DFT results

According to HSE06 ΔSCF on r2SCAN+rVV10 geometries, a surface Zn atom (bonded to 4 O, and to F of the adsorbate; 1.1 Å below the adsorbate-free surface's top heavy atom) beside intact adsorbed ClF3 on hydroxyl-terminated wurtzite ZnO(0001) with bridging OH at a surface density of 5.6 nm⁻² (coverage 0.92 per nm²) (remark: its lab check passed, but had no case like this; the slab has an unscreened polarization field; partly dissociated, with a bond stretched by over 18%; the slab's own field lowers the top's lines by roughly 0.2 eV against the substrate's; at best metastable, as a reacted form is lower; a bond of the surface opens) has a Zn 2p3/2 chemical shift referenced to the substrate's own Zn 2p3/2 line of 0.31 eV.